Simulation summary

| Compound | System | Functional | Remark | Marcus barrier for hole capture in charge state -1 [eV] |
|---|---|---|---|---|
| silicon | N at an interstitial site (N_i), total spin moment of 1 μB in the 0 charge state and 0 μB in the -1 charge state, with a metastable structure in the 0 charge state | DD-r2SCAN | other motions may carry the capture; such barriers missed their lab check, and real ones can be far lower | 0.10 |